Calculated properties

- Hf3NiC (space group Cmcm): r2SCAN modulus of rigidity 90 GPa, modulus of elasticity in tension 228 GPa
- β-TaON (space group P21/c): DD-r²SCANH with spin-orbit coupling calculated band gap E_g 3.24 eV [experiment: band gap = 2.5 eV (approximate value)]
- Cd₂SnO₄ (cadmium stannate) (space group No. 55): r2SCAN ΔE_f -1.55 eV atom⁻¹
- InMgSc₃ (space group No. 63): r2SCAN modulus of rigidity 34 GPa, modulus of elasticity in tension 86 GPa
- CaCu2Al3 (space group P6/mmm): r²SCAN, from the Fermi surface mean plasma energy ħω_p 5.51 eV
- orthorhombic perovskite lanthanum yttrium oxide: HSE06 high-frequency dielectric constant 4.00, frequency of the lowest Γ-point optical mode 61 cm-1, highest zone-centre vibrational frequency including the LO shift 621 cm-1
- Y16C28O (space group P1), no spin: r2SCAN volume per atom 14.3 Å³/atom
- GeTaTe₆ (space group No. 12): r²SCAN+rVV10 calculated band gap E_g 0.00 eV
- Ag₂CaGa (space group No. 62), (100)-oriented surface: r2SCAN E_vac − E_F 2.79 eV
- spinel S₄Sc₂Zn: r²SCANh total magnetic moment per atom 0.00 μ_B/atom
- ordered Mg₀.₅Hg₀.₂₅Cd₀.₂₅Se (space group No. 121): G0W0 from r²SCAN calculated G₀W₀ quasiparticle band gap 2.38 eV
- BeO₄Zn₃ (space group No. 121): HSE06 calculated direct gap E_g^dir 3.42 eV